## interface of InAlN (In fraction 0.1875) with GaN grown on GaN(0001)
HSE06+SOC results
computed bandgap of GaN: 3.22 eV